Simulation summary

Crystal  Symmetry  Theory  Result
CuCrHfS4  P21/m  DFT (r2SCAN)  magnetic moment per atom 0.41 μ_B/atom
CsCl-type YTl  Pm-3m  DFT (r2SCAN)  ε_1 at 633 nm -5.1; imaginary part of the dielectric function at 633 nm 26
CsTl2PuBr6  P2_1/c, No. 14  r2SCAN+U  zz component of the Cs electric-field-gradient tensor in its principal axis system -5.99 ×10²¹ V/m²; asymmetry parameter η of the Cs EFG tensor 0.43; absolute value of eQV_zz/h at the cesium nucleus 0.497 MHz; highest Cs NQR frequency 0.104 MHz; zz component of the Tl electric-field-gradient tensor in its principal axis system 3.62 ×10²¹ V/m²; asymmetry parameter η of the Tl EFG tensor 0.33
Sc4Rh2CuZn  R-3m, No. 166  DFT (r2SCAN)  interband ε_2 at 0.5 eV 87; interband ε_2 at 0.75 eV 34; interband ε_2 at 1 eV 17; interband ε_2 at 1.25 eV 8.7; interband ε_2 at 1.5 eV 6.9; interband ε_2 at 2 eV 7.9